{"compound": "CsIrO₄", "space_group": "I4₁/a", "method": "r2SCAN", "average QTAIM charge of Cs [e]": 0.93, "average QTAIM charge of Ir [e]": 2.27, "average QTAIM charge of O [e]": -0.80}
{"compound": "MgAu₂", "space_group": "C2/m", "method": "r2SCAN", "average QTAIM charge of Mg [e]": 1.63, "average QTAIM charge of Au [e]": -0.82}
{"compound": "YMg12", "space_group": "I4/mmm", "method": "r2SCAN", "average QTAIM charge of Y [e]": 1.35, "average QTAIM charge of Mg [e]": 0.65}
{"compound": "NaCaAcCl6", "space_group": "P-31c", "method": "r²SCAN+rVV10", "average QTAIM charge of Na [e]": 0.90, "average QTAIM charge of Ca [e]": 1.59, "average QTAIM charge of Ac [e]": 2.27, "average QTAIM charge of Cl [e]": -0.79}
{"compound": "BaCa7", "space_group": "Immm", "method": "r2SCAN", "average QTAIM charge of Ba [e]": 0.52, "average QTAIM charge of Ca [e]": -0.07}
{"compound": "AgInSn", "space_group": "P1", "method": "r2SCAN", "average QTAIM charge of Ag [e]": -0.41, "average QTAIM charge of In [e]": 0.30, "average QTAIM charge of Sn [e]": 0.12}
{"compound": "MgMnCo", "space_group": "P4mm", "method": "r2SCAN", "average QTAIM charge of Mg [e]": 1.21, "average QTAIM charge of Mn [e]": -0.16, "average QTAIM charge of Co [e]": -1.06}
{"compound": "Ti₃MnAl₃Ge₂", "space_group": "P6̄2m", "method": "r2SCAN", "average QTAIM charge of Ti [e]": 1.24, "average QTAIM charge of Mn [e]": -3.27, "average QTAIM charge of Al [e]": 1.41, "average QTAIM charge of Ge [e]": -2.35}
{"compound": "Ba₃Co₄Ga₄", "space_group": "I4̄2m", "method": "r2SCAN", "average QTAIM charge of Ba [e]": 1.11, "average QTAIM charge of Co [e]": -0.32, "average QTAIM charge of Ga [e]": -0.51}
{"compound": "Cs₂LiCrS₄", "space_group": "Fddd", "method": "r²SCAN+rVV10", "average QTAIM charge of Cs [e]": 0.83, "average QTAIM charge of Li [e]": 0.87, "average QTAIM charge of Cr [e]": 1.36, "average QTAIM charge of S [e]": -0.97}
{"compound": "Ag₄AuSn", "space_group": "Amm2", "method": "r2SCAN", "average QTAIM charge of Ag [e]": 0.03, "average QTAIM charge of Au [e]": -0.33, "average QTAIM charge of Sn [e]": 0.22}
{"compound": "Rh₄PdPt₅", "space_group": "P4/mmm", "method": "r2SCAN", "average QTAIM charge of Rh [e]": 0.21, "average QTAIM charge of Pd [e]": 0.10, "average QTAIM charge of Pt [e]": -0.19}
{"compound": "PdAsSe", "space_group": "P2₁3", "method": "r2SCAN", "average QTAIM charge of Pd [e]": 0.05, "average QTAIM charge of As [e]": 0.28, "average QTAIM charge of Se [e]": -0.33}
{"compound": "calcium zirconium oxide (CaZrO₃)", "space_group": "Pbam", "method": "r2SCAN", "average QTAIM charge of Ca [e]": 1.60, "average QTAIM charge of Zr [e]": 2.65, "average QTAIM charge of O [e]": -1.42}
{"compound": "Sc₆SnGe₂S₃", "space_group": "C2/m", "method": "r2SCAN", "average QTAIM charge of Sc [e]": 1.61, "average QTAIM charge of Sn [e]": -1.49, "average QTAIM charge of Ge [e]": -1.82, "average QTAIM charge of S [e]": -1.51}
{"compound": "LaNi₂RuGa₄", "space_group": "R3̄m", "method": "r2SCAN", "average QTAIM charge of La [e]": 1.43, "average QTAIM charge of Ni [e]": -0.45, "average QTAIM charge of Ru [e]": -0.69, "average QTAIM charge of Ga [e]": 0.04}